First-principles data

Within AM05, the neutral Vac(N) defect (site 6 of 6) in monoclinic Sc3GaAl2N6 in No. 6 (supercell size: 24 atoms, reference: pure elements) (remark: doubtful: it includes the strain energy of another functional's geometry) is found to have a defect formation energy of 3.3 eV.